Computed values

crystal & space group & case & functional & result \\
\hline
Ag5 Al4 Cu1 & Pm, monoclinic & - & HSE06 & density of states within about 0.4 eV of the Fermi energy 0.208 states/eV per atom \\
As8 Cd3 Si4 Zn1 & C2, monoclinic & - & HSE06 & average distance from Zn to its 4 nearest neighbors 2.522 Å; average distance from Cd to its 4 nearest neighbors 2.632 Å \\
Al3 As2 Ga1 Sb2 & R3m, rhombohedral & neutral vacant aluminum site (site 3 of 3), 32-atom supercell & rVV10 & calculated HOMO-LUMO gap 0.000 eV \\
O2 Sn1 V1(11-20) surface & R-3m, rhombohedral & 4.6 Å thick layer & HSE03 & largest local spin magnetic moment μ$_{spin}$ 1.694 μB \\
Ag1 Cl6 In1 Rb1 & C2, monoclinic & - & r2SCAN+D3(BJ)-ATM & atomic volume 30.4 A^3/atom \\
Cs3PS3 & R3m & neutral Li interstitial, 56-atom cell, from the pure elements & PET-OMat-S (machine-learned potential) & energy of formation 0.18 eV \\
Al1 Co1 Pt1 Ti1 & I-4m2, tetragonal & - & r²SCAN & lattice constant a 3.926 Å; c 7.036 Å \\
Co1 Ir3 & P-6m2, hexagonal & - & r²SCAN & atomic volume 13.6 A^3/atom \\